First-principles data

crystal; case; method; remark; result
I-doped SnO₂ (P42/mnm, 2.08% of O sites substituted, 1.1×10²¹ cm⁻³); neutral dopants repeated periodically, r2SCAN lattice constants of the undoped host, site symmetry m (C_s), SOC neglected; LAK on r²SCAN geometries; "not checked against measurements; another form is close in energy, and other methods may prefer it"; Fermi level position above the CBM (pristine host, same electron density, compensating jellium) 1.253 eV
heavily vanadium-doped ZnO (P63mc, 2.78% of the zinc replaced, 1.2×10²¹ dopant atoms/cm³); periodically doped with neutral impurities, r2SCAN cell parameters from before doping, excluding SOC; TASK on r²SCAN geometries; not checked against measurements; E_F − E_C 1.087 eV